{"formula": "Ir₂Pt₂Cu₃", "sg": "P-1, #2", "xc": "HISS", "density of states within about 0.4 eV of the Fermi level [states/eV per atom]": 0.539}
{"formula": "(100) ScRhPtSn surface", "sg": "I-4m2, #119", "case": "thickness t = 4.2 Å", "xc": "PBEsol+DMFT", "largest lasting moment of a d shell in the paramagnet [μB]": 0.032, "largest instantaneous moment of a d shell [μB]": 1.155, "mass enhancement of the quasiparticles": 1.030}
{"formula": "monoclinic Ga₂O₃", "case": "substitutional Ni impurity at the Ga site (6-fold site), dopant: Ni, 12.5%", "xc": "PBEsol+DMFT", "largest lasting moment of a d shell in the paramagnet [μB]": 0.977, "largest instantaneous moment of a d shell [μB]": 1.325}
{"formula": "V5Se4", "sg": "I4/m", "case": "(101) surface, 12.3 Å film", "xc": "r2SCAN", "shortest distance between two atoms [Å]": 2.340}